UPuO4 in R-3m / r2SCAN+U / magnetic moment at the U site 1.04 μB / magnetic moment at the Pu site 4.37 μB